Calculated properties

The (0001) surface of Ag2ZrCl6 (R-3) (17.5 Å film) was studied in DFT (r2SCAN), where its theoretical band gap equals 2.7 eV.
Within hybrid DFT (HSE06), As substituting for N (site 2 of 4) in Ca4TiN4 (P-1) (1 in 16) is found to have a theoretical widest gap near the Fermi level of 2.172 eV and a theoretical gap between filled and empty levels of 2.172 eV.
H substituting for O (HO) in cubic rhenium trioxide (Pm-3m) (1 out of 24) was studied in HSEsol, where its density of states within about 0.4 eV of the Fermi level equals 0.193 states/eV per atom.
Within r²SCAN+SOC, the (110) surface of Ba5Ag (P4/mmm) (8.8 Å film) is found to have a work function of 2.3 eV.